Computed values

Q: What does HSE12s give for the (112̄0) face of KAsSeO₆ (P312, no. 149) (film thickness 7.3 Å)?
A: The conduction band minimum below the vacuum level is 4.19 eV.

Task: estimate the DFT-HSE06 result for the F(C) defect (next to 3 Al and 3 Zr) in Al₄Zr₂C₅ (R3̄m, no. 166) (1 in every 20 substituted).
Answer: average DOS within approximately ±0.4 eV of the Fermi level 0.091 states/eV per atom

Q: What does DFT-HSE06 give for a neutral Ti-on-Si antisite in TiPtSi (P63mc) (36-atom cell)?
A: The average DOS within approximately ±0.4 eV of the Fermi level is 0.303 states/eV per atom.

Task: estimate the MS-PBEl result for the (110) surface of NaH3ZnO3 (P42bc) (7.6 Å film).
Answer: conduction band minimum below the vacuum level 2.54 eV

Task: estimate the DFT (LDA) result for ZrTiTe₄ (P2/m, no. 10) (remark: doubtful).
Answer: average DOS within approximately ±0.4 eV of the Fermi level 0.454 states/eV per atom

Q: What does DFT-HSE06 give for a (11-20) film of CuO2Br (about 9 Å thick (on the ordered crystal's own axes), with Co for the outermost Cu) (remark: doubtful)?
A: The E_vac − E_F is 6.43 eV.

Task: estimate the r²SCAN+D3(BJ)-ATM+SOC result for the neutral Au(Pd) defect (4-fold site) in La₂Pd₃AuAs₄ (P4̄m2, no. 115) (30-atom cell, chemical potentials of the pure elements) (remark: doubtful: it includes the strain energy of another functional's geometry).
Answer: defect formation enthalpy ΔH_f 0.78 eV

Task: estimate the LDA+U result for LiFeSn₂O₆ (R3, no. 146).
Answer: magnetization M 0.50 μB per atom

Task: estimate the BEEF-vdW result for the (1 0 1) face of SnGeSe₄ (P4̄2c, no. 112) (film thickness 15.1 Å) (remark: doubtful: it includes the strain energy of another functional's geometry).
Answer: surface energy σ 0.28 J m-2

Task: estimate the HISS result for the (112̄0) face of Sr₂Ag₂PBi (P3m1, no. 156) (film thickness 9.3 Å).
Answer: theoretical E_g^dir 1.293 eV

Task: estimate the DFT (LDA) result for the Ni(Co) defect (6-fold site) in CaCu5-type YCo₅ (doped with 10% nickel).
Answer: average DOS within approximately ±0.4 eV of the Fermi level 1.539 states/eV per atom, spin polarization ratio near the Fermi energy -54.16 %, total spin magnetic moment of the cell 11.63 μB and highest spin moment of any atom 1.367 μB

Q: What does DFT-r2SCAN give for the neutral Au(Cu) defect in ZrAuCu₄ (F4̄3m, no. 216) (periodic cell with 24 atoms)?
A: The average DOS within approximately ±0.4 eV of the Fermi level is 0.429 states/eV per atom.

Q: What does optB88-vdW give for Mn2SCl2 (C2/m)?
A: The theoretical maximum bandgap in the neighbourhood of the Fermi energy is 1.298 eV and the theoretical energy gap between occupied and unoccupied states is 1.298 eV.

Q: What does HISS give for the (1 0 0) face of Cd₅OS₄ (I4̄m2, no. 119) (film thickness 6.1 Å) (remark: doubtful: the cells may differ in a second way, such as a distortion that only some of them made, so their differences needn't come from the stated change)?
A: The theoretical E_g is 2.44 eV.

In experiments on Li2O (Fm-3m), the band gap is 8.0 eV (single crystal).
Q: What does WC give for Li2O (Fm-3m)?
A: The theoretical maximum bandgap in the neighbourhood of the Fermi energy is 4.884 eV and the theoretical energy gap between occupied and unoccupied states is 4.884 eV.

Task: estimate the r²SCAN+rVV10 result for As substituting for Ge (5-fold site) in LaRuGe3 (I4mm) (1 in 15).
Answer: average DOS within approximately ±0.4 eV of the Fermi level 0.371 states/eV per atom

Q: What does DFT-PBEsol give for the (1 1 0) face of Fe₂CoPd₃ (P4/mmm, no. 123) (film thickness 11.2 Å)?
A: The E_vac − E_F is 4.74 eV.

Task: estimate the rMS-RPBEl result for BeCd₂HgTe₄ (I4̄2m, no. 121).
Answer: cell volume per atom 32.0 Å³/atom

Task: estimate the DFT-PBEsol result for the (0 1 0) face of RbTlAu₂I₄ (I222, no. 23) (film thickness 8.5 Å).
Answer: surface energy σ 0.08 J m-2

Q: What does DFT-r2SCAN give for Ti₂ZnGa (P4/mmm, no. 123)?
A: The a-axis lattice constant is 4.002 angstrom and the c-axis length is 3.822 angstrom.

Q: What does DFT-r2SCAN give for a neutral Au vacancy in V2Co2Au (P4/mbm) (30-atom cell)?
A: The average DOS within approximately ±0.4 eV of the Fermi level is 0.925 states/eV per atom.

Q: What does r²SCANh give for Ca₃Mg₆SbP₂As₃ (P31m, no. 157)?
A: The energy of mixing ΔE_mix (reference states: CaMg₂PAs and CaMg₂SbAs, both in space group P3m1) is 5.350 meV/atom.

Task: estimate the DFT-HSE06 result for Ti₅Al (Cmmm, no. 65).
Answer: Debye temperature from elastic constants 500.4 K

Q: What does DFT-HSE06 give for the neutral V(Sc) defect (14-fold site) in Sc₆ZnAl₅ (Cmmm, no. 65) (periodic cell with 36 atoms)?
A: The average DOS within approximately ±0.4 eV of the Fermi level is 0.378 states/eV per atom.